First-principles data

| Formula | System | Method | Remark | Parent-crystal ΔE vs. bulk monoclinic (P21/c) [meV per cation] |
|---|---|---|---|---|
| polar o-phase (Pca21) ZrO<sub>2</sub> (001) film with 6 layers of metal ions and vacuum on both sides | [001] polar axis, two-sided H<sub>2</sub>O adsorption, 1 per side per 27 Å² cell, sides defined by the as-cut polarization | HSE06 on r²SCAN+rVV10 geometries | not checked against measurements | 62.7 |
| t-HfO<sub>2</sub> (001) slab in vacuum (P42/nmc, 6 cation layers) | indexed to lattice parameters 3.6, 3.6 and 5.2 Å, peroxo groups on both faces, from 1 added O per 25 Å² cell on each | PBEsol on r²SCAN+rVV10 geometries | not checked against measurements | 134.8 |
| t-Hf<sub>0.5</sub>Zr<sub>0.5</sub>O<sub>2</sub> (110) slab in vacuum (P42/nmc, 6 cation layers) | 1 NH-for-O substitution(s) per 26 Å² surface cell on each side, layer-by-layer Hf/Zr ordering, indices of the 3.6 × 3.6 × 5.2 Å bulk cell | r²SCAN+rVV10 | not checked against measurements | 94.9 |